Within DFT-r2SCAN, NaGaSiO4 (space group R3, no. 146) is found to have a calculated band gap of 4.73 eV.